First-principles data

Q: What does r2SCAN+rVV10 give for Cu3K2S2I in R-3m, no. 166?
A: The formation energy is -0.84 eV atom⁻¹.

Q: What does HSE06 hybrid DFT give for SnBaGeSbAs in Pm, no. 6?
A: The average volume per atom is 31.5 Å3/atom.